We ran r²SCAN on Sr2Ta2O7 [Cmcm] and found that its formation energy is -3.33 eV per atom.